Simulation summary

When langasite-type Ca<sub>3</sub>Ga<sub>3</sub>TaSi<sub>2</sub>O<sub>14</sub> is calculated with r2SCAN+rVV10, the enthalpy of formation is -3.0 eV per atom.
When a neutral missing gallium atom (v<sub>Ga</sub>) in tetragonal AgGa<sub>2</sub>AsSe<sub>2</sub> [I-4m2] is calculated with r2SCAN+rVV10, the net magnetic moment of the vacancy supercell relative to the pristine supercell is 0.00 μB.
When cubic NiCu<sub>3</sub> [Pm-3m] is calculated with r²SCAN, the enthalpy of formation is 0.0 eV per atom.
We ran r²SCAN on a (11-21) slab of hexagonal Zr<sub>5</sub>Bi [P-62m] and found that its specific surface energy is 1.3 J/m2.
We ran r²SCAN on monoclinic K<sub>2</sub>Zn<sub>3</sub>O<sub>4</sub> [C2/c] and found that its enthalpy of formation is -1.6 eV per atom.
We ran RPBE on orthorhombic Ti<sub>3</sub>CO<sub>2</sub> [Fddd] and found that its ΔE_N (RPBE) is -0.20 eV.
When Ba5In4Te4S7 [Imm2] is calculated with r2SCAN+rVV10, the shear modulus of elasticity is 17 GPa and the elastic modulus is 44 GPa.
We ran r²SCAN on tetragonal V<sub>8</sub>Ga [I4/mmm] and found that its B<sub>0</sub> is 153 GPa.
We ran PBEsol on orthorhombic Cr<sub>7</sub>C<sub>3</sub> and found that its magnetic moment per atom is 0.0 μ_B/atom.
We ran r²SCAN on TiMnFe4 [P-3m1] and found that its calculated density is 7.14 g/cm^3, its energy relative to competing phases is 88 meV per atom, its atomisation energy per atom is 4.46 eV per atom and its N(E<sub>F</sub>) is 0.76 per eV per atom.
When monoclinic BiCd<sub>2</sub>AlO<sub>6</sub> [P2<sub>1</sub>/c] is calculated with HSE06, the calculated direct gap E<sub>g</sub>^dir is 2.00 eV.
We ran r²SCAN on orthorhombic W<sub>2</sub>Mo [Fmmm] and found that its B<sub>0</sub> is 305 GPa.